{"compound": "Pt5Cu7", "space_group": "Cmmm", "system": "on the lattice of Ni5Cu7", "method": "EAM (force field)", "Voigt–Reuss–Hill shear modulus [GPa]": 66.54, "modulus of elasticity (Hill average) [GPa]": 183.8, "VRH Poisson's ratio": 0.381, "longitudinal wave velocity of the polycrystalline aggregate [km s⁻¹]": 4.485, "transverse wave speed cT in a polycrystalline solid [km s⁻¹]": 1.967, "Debye temperature derived from elastic moduli [K]": 293.6}